r2SCAN+rVV10 on rescaled PBEsol geometries gives the (3 2 -3) surface of MoSi2 (C11b structure, unreconstructed, vicinal to (110)) (remark: not checked against measurements) a vacuum work function of 4.27 eV.
GGA-PBEsol gives Ta(110) with Mg in a quarter of its top layer (remark: the added element's arrangement is assumed) a vacuum work function of 4.35 eV.